First-principles data

rev-vdW-DF2 run on hydroxylated α-cristobalite SiO2(101) (single silanols, 4.9 OH/nm²), band of the scissor of NH2 bonded to Hf (one mode per cell) at the reacting site after the step O-HfCl3* + NH3 → O-HfCl2(NH2)* + HCl (earlier: HfCl4 binds at O-H and loses Cl as HCl), A_cell = 1.6 nm² (remark: such values missed their lab check in r2SCAN+rVV10; the product may have lower forms) finished: harm. freq. = 1493 1/cm
PBEsol run on β-Si3N4(0001) with surface densities of 6.0 nm⁻² for NH2 and 6.0 nm⁻² for NH, band of the Si-N stretch of NH2 bonded to Si (mixed with the motion of the slab's own bonds; one mode per cell) at the reacting site before the step N-H* + SiH2I2 → N-SiH2I* + HI, A_cell = 1.5 nm² (remark: such values missed their lab check in r2SCAN+rVV10) finished: harm. freq. = 821 1/cm
PBEsol run on H-covered Si(001)-2×1, band of the bend of SiH bonded to Ge and two Si (2 modes per cell) at the reacting site after the step H* + H* → H2(g) (with one atom from each of two neighbouring top atoms that aren't dimerised (SiH-H and GeH-H); each site atom also has an outer H), 2.4 nm² cell (remark: the product may have lower forms) finished: harmonic band position averaged over modes with intensities as weights = 586 1/cm
rev-vdW-DF2 run on hydroxylated rutile SnO2(110), with 4.7 terminal OH and 4.7 bridging OH per nm², band of the bend of OH bonded to Sn (6 modes per cell), A_cell = 1.3 nm² (remark: such values missed their lab check in r2SCAN+rVV10) finished: harmonic band position averaged over modes with intensities as weights = 922 1/cm
r2SCAN+rVV10 run on Ge(100)-(2×1), with one OH and one H on each dimer, and every OH on the same side of the row, loss peak (mostly the Ge-H stretch of GeH bonded to three Ge) in the infrared difference spectrum (after less before, reacting groups only, field normal to the surface, 20 cm-1 line width) of the step O-H* + Hf(NMe2)4 → O-Hf(NMe2)3* + HNMe2, 1.3 nm² cell (remark: the product may have lower forms) finished: harm. freq. = 2067 1/cm
ωB97X-D3(BJ) run on gaseous BHF2⁺, doublet, much stretched, cation of: difluoroborane (remark: DFT may falsely share the charge between the ion's pieces) finished: harmonic wavenumber of normal mode 1 of 6 in order of increasing frequency = 477 1/cm, harmonic wavenumber of normal mode 2 of 6 in order of increasing frequency = 519 1/cm, harmonic wavenumber of normal mode 3 of 6 in order of increasing frequency = 524 1/cm, harmonic wavenumber of normal mode 4 of 6 in order of increasing frequency = 905 1/cm, harmonic wavenumber of normal mode 5 of 6 in order of increasing frequency = 1069 1/cm, harmonic wavenumber of normal mode 6 of 6 in order of increasing frequency = 1870 1/cm
r²SCAN run on monoclinic HfO2 (space group P21/c), interstitial N, charge +2, C1 symmetry, local vibrational mode: the 2nd highest of 2, an asymmetric O-N-O stretch (remark: its lab check passed, but had no case like this) finished: harm. freq. = 918 1/cm, harmonic wavenumber after ¹⁴N → ¹⁵N isotopic substitution at the defect N atom = 900 1/cm
rev-vdW-DF2 run on H-covered 3C-SiC(001)-2×1, band of the bend of SiH bonded to two C and Si (the lower in wavenumber of 2 such; one mode per cell) at the reacting site after the step CH3(g) + H* → CH4(g) (at a surface Si atom), A_cell = 1.5 nm² (remark: the product may have lower forms; less sure, as it couples to atoms that were held) finished: harm. freq. = 615 1/cm
HSE06 at r2SCAN's lattice run on alpha-Al2O3 (space group R-3c), N(O)-N(O) complex, charge +2, C1 symmetry, local vibrational mode: the only one, mainly a stretch of N-N (remark: its lab check passed, but had no case like this) finished: harm. freq. = 1452 1/cm
PBEsol run on GaN(0001) with 0.75 ML OH and 0.25 ML H2O on the top-layer Ga atoms, band of the O-H stretch of hydrogen-bonded OH2 bonded to Ga (the highest in wavenumber of 5 such; one mode per cell), A_cell = 1.0 nm² (remark: the slab has an unscreened polarization field) finished: harm. freq. = 2814 1/cm